DFT results

1. β-Ga₁.₇₅In₀.₂₅O₃–β-Ga₂O₃ heterointerface, coherently strained to (2̄01)-oriented β-Al₀.₂₅Ga₁.₇₅O₃: a dielectric-dependent hybrid + SOC electron barrier from the first layer into the second 0.0493 eV, calculated first layer's gap 4.90 eV, calculated second layer's gap 5.12 eV
2. Ba₅Sb₄(100) contacted by LaBi(100): r2SCAN+rVV10 with HSE06 band edges (remark: this method failed a lab check: a barrier's change between two metals on one substrate) electron barrier 0.323 eV, hole barrier 0.391 eV
3. AlGaAs₂(100) [zincblende (110)] contacted by Ag(110): r2SCAN+rVV10 with HSE06 band edges (remark: this method failed a lab check: a barrier's change between two metals on one substrate) electron barrier 1.03 eV, hole barrier 0.718 eV
4. Zr(101̄1) on top of TiCoSb(110): r2SCAN+rVV10 (remark: this method failed a lab check: work of separation) work of separation 3.37 J/m²
5. RuAl(110) on top of Sc₂O₃(110): r2SCAN+rVV10 (remark: this method failed a lab check: work of separation) work of separation 1.35 J/m²
6. YF₃(111)–Sb(0001) interface: r2SCAN+rVV10 with HSE06 band edges electron barrier 4.58 eV
7. KO(111) on top of InP(111)B: r2SCAN+rVV10 work of separation 0.801 J/m², shortest distance across 2.09 Å, interface dipole -2.26 eV
8. hexagonal BN(0001)/IrF₃(0001) heterointerface: r2SCAN+rVV10 with HSE06 band edges valence offset (film less substrate) -0.592 eV, conduction offset (film less substrate) 1.69 eV